Task: estimate the LDA result for CdZnPb2As4 in I-4.
Answer: density of states within about 0.4 eV of the Fermi level 0.139 states/eV per atom

Q: What does OFR2 give for Ge₂InSr₅ in Fmmm?
A: The density of states within about 0.4 eV of the Fermi level is 0.745 states/eV per atom.

Q: What does r²SCAN give for Te substituting for P in CaRuFeP2 in I-4m2 (1 in 10)?
A: The density of states within about 0.4 eV of the Fermi level is 0.408 states/eV per atom.

Task: estimate the HISS result for neutral antisite Mg on the Rh sublattice (Mg(Rh)) in CCo₂MgRh in P4/mmm (30-site supercell) (remark: doubtful: the run may have ended in a false, metastable or unconverged electronic or spin state).
Answer: density of states within about 0.4 eV of the Fermi level 0.178 states/eV per atom, spin polarisation near the Fermi level 10.62 %, net spin moment of the cell 18.05 μB and largest spin moment on one atom 1.756 μB

Q: What does optB88-vdW give for post-perovskite CaIrO₃?
A: The density of states within about 0.4 eV of the Fermi level is 0.548 states/eV per atom and the largest spin moment on one atom is 0.000 μB.

Task: estimate the HSE result for a Hf-on-La substitution (Hf(La)) (site 2 of 2) in Ir₂La₆RhRu in R3 (1 of 18 replaced).
Answer: density of states within about 0.4 eV of the Fermi level 0.467 states/eV per atom

Task: estimate the HSE result for neutral antisite In on the Ca sublattice (In(Ca)) in Al₅Ba₄CaIn in P-6m2 (44-site supercell).
Answer: density of states within about 0.4 eV of the Fermi level 0.437 states/eV per atom

Task: estimate the GGA-PBEsol result for AgGa₅In in P4/mmm.
Answer: density of states within about 0.4 eV of the Fermi level 0.373 states/eV per atom

Q: What does r²SCAN give for a Mg-on-Co substitution (Mg(Co)) in Heusler Co₂FeGe in Fm-3m (1 of 16 replaced)?
A: The density of states within about 0.4 eV of the Fermi level is 0.315 states/eV per atom, the net spin moment of the cell is 46.99 μB and the largest spin moment on one atom is 3.175 μB.

Task: estimate the HISS result for V substituting for Nb (next to 12 Co, 1 Nb and 3 W) in TaNb2WCo8 in P3m1 (1 in 6).
Answer: density of states within about 0.4 eV of the Fermi level 0.705 states/eV per atom

Q: What does GGA-PBEsol give for AlGa₄N₄P in Imm2?
A: The density of states within about 0.4 eV of the Fermi level is 0.060 states/eV per atom.

Task: estimate the GGA-PBEsol result for a Sb-on-Fe substitution (Sb(Fe)) in CuAl2-type FeGe₂ (1 of 8 replaced).
Answer: density of states within about 0.4 eV of the Fermi level 0.587 states/eV per atom, spin polarisation near the Fermi level -17.71 %, net spin moment of the cell 5.116 μB and largest spin moment on one atom 1.576 μB

Task: estimate the r2SCAN+SOC result for a neutral Au vacancy (V(Au)) (site 3 of 5) in Ag₃Au₁₂Cu in P4/mmm (32-site supercell).
Answer: density of states within about 0.4 eV of the Fermi level 0.295 states/eV per atom

Task: estimate the r2SCAN+rVV10+SOC result for Al₃CuGe₂Y₃ in P31m.
Answer: density of states within about 0.4 eV of the Fermi level 0.382 states/eV per atom

Q: What does r²SCAN give for a neutral Pd vacancy (V(Pd)) in CsPdTe in C2/m (36-site supercell)?
A: The density of states within about 0.4 eV of the Fermi level is 0.407 states/eV per atom.

Task: estimate the WC result for Fe substituting for Sn in Sc2TiSnN in P4/mmm (25% Fe).
Answer: density of states within about 0.4 eV of the Fermi level 0.666 states/eV per atom

Q: What does GGA-PBEsol give for a neutral P vacancy (V(P)) (9-fold site) in CrNiP in P-62m (27-site supercell) (remark: doubtful)?
A: The density of states within about 0.4 eV of the Fermi level is 0.868 states/eV per atom, the spin polarisation near the Fermi level is 12.80 %, the net spin moment of the cell is 10.12 μB and the largest spin moment on one atom is 2.433 μB.

Task: estimate the GGA-PBEsol result for Nb substituting for Ta (14-fold site) in Zr2Ta3Ge4 in P21/c (1 in 12).
Answer: density of states within about 0.4 eV of the Fermi level 0.376 states/eV per atom

Q: What does HSE give for Au substituting for In in InTe in Fm-3m (1 in 16)?
A: The density of states within about 0.4 eV of the Fermi level is 0.359 states/eV per atom.

Task: estimate the rVV10 result for SSe₄TaTeZr₂ in Cm.
Answer: density of states within about 0.4 eV of the Fermi level 0.426 states/eV per atom, shear modulus (Hill average) 21.17 GPa, Young's modulus (Hill average) 52.59 GPa, highest zone-centre vibration of the computed cell 290.8 cm⁻¹, energy of mixing from Zr2TaSe5Te and Zr2TaS5Te in the Cm structure 3.208 meV/atom and Poisson's ratio (Hill average) 0.242

Task: estimate the LDA result for a Zn-on-Al substitution (Zn(Al)) (8-fold site) in Al₃BaGa₄ in P4/mmm (16.7% Zn doping) (remark: doubtful: the k-mesh, or the interpolation on it, may be too coarse).
Answer: density of states within about 0.4 eV of the Fermi level 0.245 states/eV per atom

Q: What does GGA-PBEsol give for TaV4Pd in Cmmm?
A: The density of states within about 0.4 eV of the Fermi level is 0.980 states/eV per atom and the energy of mixing from V5Pd and Ta5Pd in the Cmmm structure is 24.13 meV/atom.

Q: What does GGA-PBEsol give for the neutral Au self-interstitial (Auᵢ) in Au₄BiIn₇ in P-43m (24-site supercell)?
A: The density of states within about 0.4 eV of the Fermi level is 0.352 states/eV per atom.

Q: What does HSE give for GeHfIr in P6₃mc?
A: The density of states within about 0.4 eV of the Fermi level is 0.444 states/eV per atom.